Relaxed structures from a DFT study of Ca on Sn's site in SnO2 (P42/mnm)

They can include metastable forms, forms that only their symmetry keeps from distorting, and reference structures, such as a clean host or a free molecule. Many lattices were held, and may come from another functional. Learned potentials proposed many of the starting structures, and made any amorphous part.

A supercell with the defect (1 Ca, 80 O and 39 Sn atoms, charge +1, net moment 1 μB), relaxed in HSE06:
120
Lattice="9.5191 -4.7596 -6.4013 -4.7596 -9.5191 6.4013 -9.5191 4.7596 -6.4013" pbc="T T T"
O 0.936 -0.889 -11.224
O 1.466 -3.278 -9.602
O -1.475 -1.484 -9.62
Sn -0.022 -0.027 -9.573
O -3.295 1.449 -9.612
O -3.814 -5.712 -7.964
O -0.913 -3.829 -7.99
O 3.85 -3.818 -7.997
Sn -2.391 -2.377 -7.997
Sn 2.418 -2.345 -8.012
O 0.884 -0.991 -7.973
O -3.841 -0.924 -8.004
O -5.668 0.933 -8.004
O -3.387 -8.157 -6.657
O -1.405 -6.164 -6.562
O 3.292 -6.193 -6.391
Sn 4.761 -4.756 -6.398
Sn -4.806 -4.723 -6.378
Sn 0.11 -4.649 -6.404
O -3.315 -3.301 -6.411
O 1.538 -3.257 -6.38
O 6.229 -3.318 -6.395
O -1.463 -1.503 -6.382
O -6.216 -1.441 -6.411
Sn -0.026 -0.051 -6.387
Sn -4.758 0.002 -6.399
O -8.069 1.475 -6.405
O -3.311 1.454 -6.398
O -5.647 -8.589 -4.821
O -0.801 -8.639 -4.818
O 3.839 -8.611 -4.798
Ca -2.485 -7.249 -4.76
Sn 7.082 -7.192 -4.787
Sn -7.136 -7.137 -4.803
Sn 2.389 -7.147 -4.801
O 0.895 -5.686 -4.803
O 5.667 -5.701 -4.799
O -3.91 -5.596 -4.819
O -0.933 -3.875 -4.803
O -5.751 -3.795 -4.792
O 3.865 -3.806 -4.799
Sn -2.411 -2.397 -4.799
Sn -7.153 -2.338 -4.801
Sn 2.464 -2.304 -4.798
O -8.601 -0.892 -4.812
O -3.846 -0.924 -4.797
O 0.921 -0.95 -4.787
O -5.684 0.926 -4.802
Sn -7.131 2.388 -4.807
O -10.954 -1.431 -3.266
O -1.447 -10.965 -3.212
Sn 0.036 -9.528 -3.22
Sn 4.749 -9.546 -3.197
O 6.21 -8.1 -3.175
O 1.479 -8.047 -3.194
O -6.23 -6.238 -3.19
O 3.299 -6.197 -3.211
Sn -4.803 -4.763 -3.22
Sn 4.766 -4.755 -3.202
Sn -9.489 -4.73 -3.196
Sn 0.106 -4.653 -3.199
O -8.083 -3.254 -3.188
O -3.325 -3.319 -3.21
O 1.527 -3.248 -3.214
O -1.467 -1.497 -3.196
O -6.233 -1.426 -3.194
Sn -9.499 0.037 -3.208
Sn -4.762 0.009 -3.2
Sn -0.015 -0.036 -3.198
O -3.295 1.443 -3.19
O -3.377 -8.146 -3.007
O -1.392 -6.152 -3.025
Sn -11.886 -2.372 -1.766
Sn 2.371 -11.909 -1.597
O 0.935 -10.434 -1.605
O -5.746 -8.669 -1.567
O -0.893 -8.561 -1.621
O 3.838 -8.607 -1.607
Sn -7.144 -7.167 -1.597
Sn 2.395 -7.121 -1.607
O -8.584 -5.67 -1.601
O -3.819 -5.675 -1.619
O 0.946 -5.644 -1.614
O -10.447 -3.8 -1.56
O -5.688 -3.842 -1.605
O -0.916 -3.821 -1.619
Sn -7.122 -2.363 -1.598
Sn -2.436 -2.418 -1.616
Sn 2.417 -2.363 -1.581
O -8.59 -0.895 -1.592
O -3.857 -0.934 -1.599
O 0.908 -0.948 -1.589
Sn -2.469 -7.231 -1.523
O 3.294 -10.983 -0.011
O -1.429 -10.923 -0.015
Sn 0.034 -9.483 -0.01
O 1.457 -8.021 -0.011
O -6.196 -6.256 -0.007
O -10.959 -6.206 0.005
O -1.473 -6.229 -0.014
Sn -9.454 -4.785 0.026
Sn -4.776 -4.784 -0.008
Sn -0.015 -4.755 -0.013
O -8.036 -3.29 -0.011
O -3.327 -3.337 -0.004
O -1.532 -1.528 0.003
Sn -0.127 -0.13 -0.004
O -3.339 -8.111 0.063
O 0.934 -10.424 1.6
O -5.701 -8.649 1.612
O -0.905 -8.583 1.601
Sn -7.116 -7.176 1.605
Sn -2.373 -7.138 1.57
O -8.521 -5.721 1.612
O -3.838 -5.691 1.602
O -0.932 -3.837 1.592
O -3.31 -8.084 3.139
O -1.434 -10.924 3.228
O -6.182 -6.263 3.216
O -5.705 -8.64 4.807
